Computed values

According to r²SCAN+rVV10, ReP3 [Pnma] has a theoretical density of 7.52 g/cc, an energy relative to competing phases of 11 meV/atom and a cohesion energy of 5.04 eV/atom. In the lab, ReP3 (phase not stated) shows a density of 7.3 g/cm³ (pycnometer).
At the r2SCAN level, CeRu2Ge2 [I4/mmm] shows a theoretical density of 8.87 g/cc, an energy relative to competing phases of -66 meV/atom, a cohesion energy of 5.58 eV/atom and an electronic DOS g(E_F) of 0.58 per eV per atom.
At the r²SCAN+rVV10 level, SrCd3O4 [Pm-3m] shows a theoretical density of 7.32 g/cc and a cohesion energy of 3.85 eV/atom.
According to r²SCAN+rVV10, MgFe(CO3)2 [R-3] has a theoretical density of 3.55 g/cc, an energy relative to competing phases of 8 meV/atom and a cohesion energy of 5.79 eV/atom. Experimentally, MgFe(CO3)2 (pistomesite, R-3c) has a density of 3.5 g/cm³.
At the r2SCAN level, Nb3GaSi [Pmc21] shows a theoretical density of 7.67 g/cc, an energy relative to competing phases of 6 meV/atom, a cohesion energy of 5.97 eV/atom and an electronic DOS g(E_F) of 0.31 per eV per atom.
At the r²SCAN+rVV10 level, Rb2Pb2Se3 [P21/c] shows a theoretical density of 5.79 g/cc, an energy relative to competing phases of 17 meV/atom and a cohesion energy of 3.22 eV/atom.
At the r2SCAN level, Ta4Al2C [Fd-3m] shows a theoretical density of 12.43 g/cc, an energy relative to competing phases of 58 meV/atom, a cohesion energy of 7.09 eV/atom and an electronic DOS g(E_F) of 0.32 per eV per atom.
At the r2SCAN level, Zr3AlC4 [Pm-3m] shows a theoretical density of 5.81 g/cc, an energy relative to competing phases of 330 meV/atom, a cohesion energy of 6.88 eV/atom and an electronic DOS g(E_F) of 0.38 per eV per atom.
At the r²SCAN+rVV10 level, Mg23Zn8WTe32 [P-42m] shows a theoretical density of 4.34 g/cc, an energy relative to competing phases of 75 meV/atom, a cohesion energy of 3.05 eV/atom and an electronic DOS g(E_F) of 0.00 per eV per atom.
At the r2SCAN level, Y3CuSi2 [Pnma] shows a theoretical density of 4.79 g/cc, an energy relative to competing phases of -4 meV/atom, a cohesion energy of 5.01 eV/atom and an electronic DOS g(E_F) of 0.58 per eV per atom.
According to r²SCAN+rVV10, La3MgO [Pm-3m] has a theoretical density of 5.72 g/cc, an energy relative to competing phases of -32 meV/atom, a cohesion energy of 4.80 eV/atom and an electronic DOS g(E_F) of 0.70 per eV per atom.
At the r²SCAN+U+rVV10 level, MgCrTi(PO4)3 [R3c] shows a theoretical density of 3.19 g/cc and an energy relative to competing phases of 8 meV/atom.
According to r²SCAN+rVV10, Li2NiOF2 [I4/mmm] has a theoretical density of 4.17 g/cc, an energy relative to competing phases of 84 meV/atom and a cohesion energy of 4.58 eV/atom.
At the r2SCAN level, CaCu3Ga2Sb2O12 [Pn-3] shows a theoretical density of 6.45 g/cc, an energy relative to competing phases of 32 meV/atom and a cohesion energy of 4.58 eV/atom.
At the r²SCAN+rVV10 level, Ag4Sn3Se8 [R-3m] shows a theoretical density of 6.41 g/cc, an energy relative to competing phases of 27 meV/atom, a cohesion energy of 3.27 eV/atom and an electronic DOS g(E_F) of 0.21 per eV per atom.
At the PBEsol level, ScZr2N [P63/mmc] shows a theoretical density of 5.62 g/cc, an energy relative to competing phases of 108 meV/atom and an electronic DOS g(E_F) of 1.10 per eV per atom.
According to r²SCAN+U, Ti8O15 [P-1] has a theoretical density of 4.23 g/cc and an energy relative to competing phases of 5 meV/atom.
According to r²SCAN+U+rVV10, O'3-NaNiO2 [C2/m] has a theoretical density of 4.86 g/cc and an energy relative to competing phases of -27 meV/atom. In experiments on it, the density is 4.72 g/cm³ (monoclinic low-temperature form).
According to r2SCAN, CsHgBr2Cl [P4/mmm] has a theoretical density of 5.25 g/cc, an energy relative to competing phases of 29 meV/atom, a cohesion energy of 2.27 eV/atom and an electronic DOS g(E_F) of 0.09 per eV per atom.
According to r²SCAN+rVV10, AgBi15Ge16Te48 [C2] has a theoretical density of 6.50 g/cc, an energy relative to competing phases of 9 meV/atom, a cohesion energy of 3.00 eV/atom and an electronic DOS g(E_F) of 0.18 per eV per atom.
At the r2SCAN level, NaZnP [P4/nmm] shows a theoretical density of 3.55 g/cc, an energy relative to competing phases of 21 meV/atom and a cohesion energy of 2.51 eV/atom.
At the r²SCAN+U level, Fe3O2(O2)3 [R-3m] shows a theoretical density of 4.12 g/cc, an energy relative to competing phases of 257 meV/atom and an electronic DOS g(E_F) of 0.06 per eV per atom.
According to r²SCAN+rVV10, K2Ni(NO3)4 [Cc] has a theoretical density of 2.52 g/cc, an energy relative to competing phases of -4 meV/atom and a cohesion energy of 4.02 eV/atom.
According to optB86b-vdW, kawazulite (Bi2Te2Se) has a theoretical density of 7.62 g/cc and an energy relative to competing phases of -11 meV/atom. As measured, Bi2Te2Se (R-3m) has a density of 7.5 g/cm³ (kawazulite).